Computed values

With DFT-LDA, we obtain for Sc2InGaO6 (space group R3, No. 146) (ordered, space group R3, 67% unlike pairs) (remark: doubtful: it includes the strain energy of another functional's geometry) a total energy minus that of the R-3 configuration in which 67% of pairs are unlike of -1.287 meV atom⁻¹.